Simulation summary

Tm₅HoN₆ (space group C2/m) by HSE06 (remark: 4f levels left out) → calculated Eg 0.98 eV